First-principles data

According to HSE06, Ga1 Nb6 Ti1 [Amm2, No. 38] (remark: doubtful: it includes the strain energy of another functional's geometry) has a formation energy per atom of -0.1 eV/atom. According to HSE06, AgSeO4 [P-1] (remark: doubtful: it relaxed to a cell whose proportions differ from the given one's by over 8%; without LO-TO splitting) has a highest phonon wavenumber at q = 0 (without LO–TO splitting) of 966 1/cm. According to SOGGA, TiCo4Al3 [I4/mmm] has a formation energy per atom of -0.6 eV/atom. At the SevenNet-0 (machine-learned potential) level, Ge2 La1 Mn1 Pd1 [I-4m2, No. 119] shows a bulk elastic modulus of 79 GPa. At the PBEsol level, HfTiCu [I4mm] (-3% uniaxial strain along [100]) (remark: without LO-TO splitting) shows a highest phonon wavenumber at q = 0 (without LO–TO splitting) of 249 1/cm. According to TASK, Cd1 S4 Se2 Zn5 [P3m1, No. 156] (+2.25% shear, axes [11-20] and [1-100]) has a calculated energy gap of 2.3 eV. According to LDA, Al1 As3 B1 In1 [Cm, No. 8] has an electron band mass of 0.31 m₀. At the PET-OMAD-S (machine-learned potential) level, GaSb2BAs4 [P3m1] (on the lattice of GaAl2BAs4) (remark: without LO-TO splitting) shows a highest phonon wavenumber at q = 0 (without LO–TO splitting) of 605 1/cm. At the mBEEF level, Hf1 In1 Mo1 N1 [P-3m1, No. 164] shows a formation energy per atom of -0.5 eV/atom. At the PBEsol level, Mg1 S2 Zn1 [P3m1, No. 156] ((0001)-plane biaxial strain: +2.4%) shows a total energy per atom referenced to zero strain of 7.676 meV atom⁻¹ and a mean biaxial stress (tension positive) of 2.592 GPa. At the optB88-vdW level, Fe1 V2 [P-3m1, No. 164] shows a N(E) within ~0.2 eV of E_F of 0.614 states/eV per atom. At the optPBE-vdW level, GaBP2 [R3m] (remark: without LO-TO splitting) shows a highest phonon wavenumber at q = 0 (without LO–TO splitting) of 701 1/cm.